DFT results

* pristine monoclinic ZrO<sub>2</sub>(-111), surface Zr atom (bonded to 5 O, and to C of the adsorbate; 0.9 Å below the adsorbate-free surface's top heavy atom) beside the adsorbed product of the step ZnEt* → Zn* + Et* (earlier: ZnEt2 dissociates at its bond to Et), adsorbed at a surface density of 0.75 × 10¹⁴ per cm²: r2SCAN ΔSCF on r2SCAN+rVV10 geometries (remark: its lab check passed, but had no case like this; the product may have lower forms; less sure for a transition metal in a compound) Zr 3d5/2 binding energy shift relative to the substrate peak -0.07 eV, Zr 3d5/2 XPS shift due to initial-state effects, measured from the substrate's own peak -0.13 eV, final-state contribution to the Zr 3d5/2 core-level shift relative to the substrate peak 0.06 eV